First-principles data

DD-PBE0 on HSE06 geometries gives F on O's site next to Mg on Ti's site in tetragonal SrTiO3 in I4/mcm (charge 0, spin 1/2, on the O site with 4 Sr and 2 Ti at a mean 2.49 Å, about C1 symmetry, nucleus: Sr with 11 O at 2.61 to 2.92 Å and 1 F at 2.97 Å, 2.72 Å from the atom with the most spin) (remark: this charge is never the stable one; some of the distortion may be the host's own; the isotropic part lacks core polarization) an a_iso(⁸⁷Sr) of 3.52 MHz and a ⁸⁷Sr anisotropic hyperfine coupling b (A∥ = a + 2b) of -0.36 MHz.